DFT results

We ran RPBE//r²SCAN+rVV10 on the reaction HF(g) → HF(surface, split or whole) on rearranged configuration of a-Al2O3 with surface OH after HF adsorption at 5.4 molecules/nm² (surface unit cell of 1.11 nm²) (remark: not checked against measurements; a rebuilt layer, which a real surface needn't reach; one patch of a glass that a learned potential made) and found that its average ΔE of reaction over the coverage range from zero to the present coverage is -0.74 eV and its average ΔE of reaction over the coverage range from 3.6 per nm² to the present coverage is -0.17 eV.
When the reaction Br(g) → Br(surface) on copper (110) surface, bare before adsorption, with 11.2 × 10¹⁴ Br atoms/cm² adsorbed (surface unit cell of 0.72 nm²) is calculated with rev-vdW-DF2//r²SCAN+rVV10 (remark: r2SCAN+rVV10 missed its lab check; a rebuilt layer, which a real surface needn't reach), the average ΔE of reaction over the coverage range from zero to the present coverage is -2.73 eV.
When a slab model of the orthorhombic Pca21 ZrO2 (011) surface (free-standing, 8 cation layers) (polar axis ∥ c, double-sided H2O adsorption at 5 per 38 Å² per face) is calculated with PBEsol on r²SCAN+rVV10 geometries (remark: not checked against measurements; includes the effect of the field from its faces' net charge), the slab energy in excess of the bulk crystal and free H2O at 0 K, divided by the total area of both surfaces is -0.758 J/m^2 and the E − E_ref (ref.: bulk monoclinic P21/c with isolated H2O at 0 K) is -171.3 meV per cation.
We ran harmonic transition-state theory on optB88-vdW//rev-vdW-DF2 on the conversion of surface-bound Al(CH3)3 and WCl5 into surface-bound Al(CH3)3Cl and WCl4 on W(110) (remark: the same calculation in rev-vdW-DF2 missed its lab check on barriers; a bond is so stretched that an adsorbate may be little more than its pieces; only an estimate, as no saddle converged) and found that its log10(k_rev/s⁻¹) at 300 °C, per site at unit coverages is 3.4.
When the fluorine-on-oxygen substitutional defect in InGaZnO4 (amorphous, low density, 5.24 g/cm³) (at an O position whose bonds measured 1.86 and 1.89 Å to Zn and 2.05 Å to In before the defect was introduced) is calculated with DD-PBE0 (remark: a learned potential made the glass; not checked against measurements; one site in one model; includes a lasting rearrangement of the glass), the Ec − ε(1+/1-) is -0.16 eV.
When the first transition state in the aqueous oxidation of the Ge-Si bond of GeH(SiH3)(OH)-SiH3 (a cluster model of SiGe) by peracetic acid (3 further explicit waters, etchant at 1 mol/L, multistep oxidation; at this point: Si-O forms) is calculated with ωB97M-V/SMD//B3LYP-D4, the WBI(Ge–Si_leaving) is 0.97, the charge of the central Ge in Knizia's intrinsic atomic orbital scheme is 0.46 e and the IAO partial charge of the leaving silicon atom is 0.45 e.
We ran HSE06 (partly with r²SCAN force constants) + T-matrix and Boltzmann transport on the Fe_i defect in α-gallium(III) oxide (1 × 10^20 defects per cm^3, each with charge +2 and 4 unpaired electrons, no phonon scattering by free carriers) (remark: the same calculation in r2SCAN missed its lab check on dopants that give free carriers; the defect's scattering is probably a little low; leaves out scattering by the defect's spin or reorientation) and found that its phonon thermal conductivity normal to the c-axis at 300 K is 11.0 W/(m K) and its lattice thermal conductivity along the c axis at 300 K is 12.4 W/(m K).
When dissociative electron attachment to gas-phase MoH2Cl2 yielding Cl⁻ and MoH2Cl is calculated with CCSD(T)//ωB97X-D3(BJ) (remark: not checked against measurements), the 0 K thermochemical threshold energy is 0.45 eV.
When an inhibitor layer of isopropanol (bound by iPrOH → C3H7O* + ½ H2) on bare Mo(110) (1.54 nm² cell) is calculated with r²SCAN+rVV10 (remark: this method missed its lab check on layers' densities and losses; the full layer's count is a toss-up), the differential reaction energy per molecule between coverages of 3.3 and 3.9 nm⁻² is -1.63 eV and the differential reaction energy per molecule between coverages of 3.9 and 4.6 nm⁻² is -0.82 eV.
When *RuHCl(CO)3 → *RuCl(CO)3 + *H over Ru(0001) is calculated with harmonic transition-state theory on r²SCAN+rVV10//rev-vdW-DF2 (remark: the same calculation in rev-vdW-DF2 missed its lab check on barriers; a ligand is bound by another atom than usual), the log10 k_fwd (s⁻¹) at 200 °C is 10.5, the log10 k_fwd (s⁻¹) at 300 °C is 11.2 and the log10 k_fwd (s⁻¹) at 400 °C is 11.7.
When the Sn_Hf defect in monoclinic hafnia is calculated with HSE06 hybrid DFT (remark: the host's gap may be too narrow), the ε(0/2-) − Ev is 4.53 eV and the Ec − ε(0/2-) is 1.16 eV.
When the reaction Co(Me-amd)2* → Co(CH3NC(CH3)NCH2)(Me-amd)* + H* on Co/Si-terminated CoSi(100) precovered with 6.4 Cl per nm² (1.56 nm² cell, Me-amd: N,N'-dimethylacetamidinate) is calculated with harmonic transition-state theory on RPBE//rev-vdW-DF2 (remark: may be too fast, as any rise to the separated fragments isn't counted), the log10 of the reactive sticking coefficient at 300 °C, neglecting site blocking by the layer is -35.1.